Calculated properties

* Co3Ir [Pmmm]: r2SCAN reflectance (450 nm) 59 %, reflectance (550 nm) 62 %, reflectance (633 nm) 64 %, reflectance (650 nm) 64 %
* tetragonal Fe4Co3Ir [#123]: r2SCAN shear modulus 106 GPa, Young's modulus 271 GPa, Poisson ratio 0.28, density 10.2 g/cm³, hydrostatic bulk modulus 207 GPa, universal anisotropy index 0.76
* Ni4PdPt [C2/m]: r2SCAN bulk modulus 208 GPa
* monoclinic Cs4AgAuSb2 [#12]: r2SCAN+rVV10 shifted to the HSE06 gap computed onset above band gap 0.20 eV, onset of direct absorption at 10 per μm 2.13 eV, direct absorption at 589 nm 6.0 per μm, efficiency of an ideal solar cell 0.5 μm thick by direct absorption 22.9 %
* orthorhombic Sc3PtO [#63]: r2SCAN mean Bader charge (Sc) 1.48 e, mean Bader charge (Pt) -2.74 e, mean Bader charge (O) -1.55 e
* orthorhombic CaAc3Mn4O12 [#38]: HSE06 sizes of the largest moments within atomic spheres (Mn) 3.32 μB
* Li6Pd2O7 [P-1]: r2SCAN r2SCAN gap without the coupling 1.21 eV
* hexagonal Zr2CoAl3 [#194]: r2SCAN site moments (Zr) 0.46 μB, site moments (Co) 1.24 μB
* monoclinic CsK2CrF6 [#14]: r2SCAN+U electrons per atom (filled shells, Cs 5p) 5.9, band centre from the valence band top (filled shells, Cs 5p) -7.05 eV, electrons per atom (filled shells, K 3p) 6.0, band centre from the valence band top (filled shells, K 3p) -11.84 eV, electrons per atom (filled shells, Cr 3d) 3.9, band centre from the valence band top (filled shells, Cr 3d) -1.91 eV
* AuIrS2 [C2/c]: r2SCAN energy above hull 80 meV/atom, cohesive energy 4.47 eV/atom, density 10.08 g/cm³, formation energy with spin-orbit coupling -0.351 eV/atom
* Sr5Pt2Sn [I4/mcm], 119Sn Mössbauer spectrum: r2SCAN isomer shift against CaSnO3 or SnO2 (Sn) 1.93 mm/s, quadrupole splitting (Sn) 0.01 mm/s
* orthorhombic CaCu2Zn5 [#71]: r2SCAN colour CIELAB (L*) 93, colour CIELAB (a*) -2, colour CIELAB (b*) 7, colour CIELAB (C*) 7
* C15H18ClNO [P21]: r2SCAN+rVV10 electron mass (along c) 3.3 m_e, electron mass (along b) 4.0 m_e, electron mass (normal to the bc plane) 36 m_e
* CoGeO3 [R-3]: r2SCAN+U hole mass (in the ab plane) 32 m_e, hole mass (along c) 23 m_e
* rhombohedral K3In3RuO8 [#166]: r2SCAN electrons per atom (filled shells, K 3p) 5.9, band centre from the valence band top (filled shells, K 3p) -13.82 eV, electrons per atom (filled shells, In 5s) 0.6, band centre from the valence band top (filled shells, In 5s) -6.04 eV, electrons per atom (filled shells, In 5p) 0.7, band centre from the valence band top (filled shells, In 5p) -4.50 eV
* rhombohedral Rb6PuO6 [#148]: r2SCAN mean electron mass 38.00 m_e